Simulation summary

crystal, space group, case, functional, remark, result
aluminum monoxycarbide (Al2CO), P-4m2, "neutral O vacancy, supercell of 32 atoms", HSE06 hybrid DFT, -, calculated largest gap near EF 1.774 eV; calculated energy separation between the highest filled and lowest empty states 1.774 eV
AgCu3Si2Se6, P1, -, r2SCAN meta-GGA, -, average distance from Ag to its 4 nearest neighbors 2.605 Å
Ta2Si, Pnma, "neutral Si vacancy, 24-atom cell", AM05, -, DOS near EF (about ±0.4 eV) 0.450 states/eV per atom
CsFe2Se3 (cesium iron selenide), Cmcm, -, DFT (PBEsol), -, average volume per atom 24 Å^3/atom
tetragonal strontium titanate, I4/mcm, "Mo substituting for Ti, 1/8 substitution", DFT-LDA, doubtful: it includes the strain energy of another functional's geometry, ΔE_sub 4.0 eV
intermetallic MgSc2Pt2 (100) surface, P4/mbm, 7.5-Å-thick slab, r2SCAN meta-GGA, -, E_surf 1.6 J/m^2
intermetallic Ni2AuSn2, P3m1, "neutral antisite Ni on the Au sublattice, 30-atom cell, chemical potentials of the pure elements", rMS-RPBEl, doubtful: it includes the strain energy of another functional's geometry, energy of formation 0.2 eV
Ca3N2, R-3c, "Bi substituting for Ca, 1 in 18", r²SCAN+D3(BJ), -, ΔE_sub 2.8 eV
MgCd6Te7 (magnesium cadmium telluride), Cm, "Zn substituting for Cd (site 3 of 3), 1/12 substitution", HSE06 hybrid DFT, -, calculated largest gap near EF 1.717 eV; calculated energy separation between the highest filled and lowest empty states 1.717 eV
Mo2RuNiSi2 (molybdenum ruthenium nickel silicide), R3m, "neutral Ru vacancy, 24-atom cell, chemical potentials of the pure elements", DFT (PBEsol), -, energy of formation 0.8 eV
intermetallic Ti4IrRh (101) surface, P4/mmm, 11.6-Å-thick slab, HSEsol+SOC, doubtful: it includes the strain energy of another functional's geometry, E_surf 2.8 J/m^2
Y4AlCl5 (yttrium aluminum chloride), P-1, "neutral Al self-interstitial, supercell of 30 atoms", DFT (PBEsol), -, DOS near EF (about ±0.4 eV) 0.435 states/eV per atom